At the ωB97M-V//ωB97X-D3(BJ) level, gaseous Ni(dmae)2 (name: bis(2-dimethylaminoethoxo)nickel) shows a Ni 3d share of the orbital emptied by vertical ionization of 74 %, a O 2p share of the orbital emptied by vertical ionization of 23 % and a root-mean-square radius of the orbital emptied by vertical ionization of 1.3 Å.